crystal & system & functional & remark & log10 of the equilibrium fractional coverage by the intact molecule at 250 °C, ignoring reactions \\
\hline
amorphous HfO2 with 6.7 OH/nm² & GaCl3 adsorbed on a full inhibitor layer of (dimethylamino)trimethylsilane (bound by SiMe3(NMe2) + H* → SiC3H9* + C2H7N; 2.5 per nm²), less one molecule per cell,, cell footprint 1.19 nm², gas pressure set to 10 Pa & transition-state theory on optB88-vdW//r2SCAN+rVV10 & not checked against measurements; one patch of a glass that a learned potential made; with estimated vibrations & 0.0 \\
bare TiN(100) & diethylzinc adsorbed on a full inhibitor layer of aniline (bound by aniline → C6H6N* + ½ H2; 4.5 per nm²), 1.78 nm² cell, gas at 10 Pa & transition-state theory on rev-vdW-DF2//r2SCAN+rVV10 & not checked against measurements; with estimated vibrations & -10.1 \\